Simulation summary

Calculations on Pm-3m SmRh(100) on P42/mnm Bi2MgO6(100), fit 2 with r²SCAN+rVV10 with HSE06 band edges (remark: this method failed a lab check: a barrier's change between two metals on one substrate; 4f levels left out) yield an electron barrier of -1.22 eV and a hole barrier of 2.29 eV.

Calculations on an orthorhombic Pt2Ge3(100) contact on cubic TbNiSb(110) with r²SCAN+rVV10 with HSE06 band edges (remark: this method failed a lab check: a barrier's change between two metals on one substrate; 4f levels left out) yield an electron barrier of 0.240 eV and a hole barrier of 0.207 eV.